ωB97X-D3(BJ) predicts that the gas-phase formation of TaH₂I₃ and AlH₂I from TaHI₄ and AlH₃ via ligand exchange has a r(Ta–I) of the reacting bond in the first reactant of 2.59 Å, a Mayer bond order of the first reactant's reacting tantalum–iodine bond of 1.26, a q(Ta) (Hirshfeld, reactant 1) of 0.34 e, a reacting Al-H bond distance in reactant 2 of 1.59 Å, a Mayer bond order in reactant 2 of the Al–H bond involved in the reaction of 0.95 and an Al Hirshfeld charge (reactant 2) of 0.49 e.